First-principles data

Q: What does r²SCAN give for Cu2 Rb2 S4 Th1 (C2/m)?
A: The magnetic moment is 0.00 μ_B/atom.